DFT results

Mg2Zr5ScRu4 (I4/mmm, No. 139); rMS-RPBEl (remark: doubtful: it includes the strain energy of another functional's geometry); excess enthalpy over a mechanical mixture of P4/mmm MgSc3Ru2 and P4/mmm MgZr3Ru2 0.620 meV per atom